First-principles data

Q: What does DFT (PBEsol) give for Al3P2As (C2/c)?
A: The density of states within about 0.4 eV of the Fermi level is 0.338 states/eV per atom and the energy relative to the Immm order is 0.987 meV/atom.

Q: What does MACE-MPA-0 (machine-learned potential) give for Hf$_{4}$Co (Ibam)?
A: The bulk modulus is 103 GPa.

Q: What does PET-MAD-S 1.6 (machine-learned potential) give for RaPdCl$_{6}$ (R$\bar{3}$m)?
A: The bulk modulus is 22 GPa.

Q: What does r2SCAN meta-GGA give for PbSn$_{2}$Se$_{3}$ (Immm)?
A: The formation energy is -0.5 eV/atom.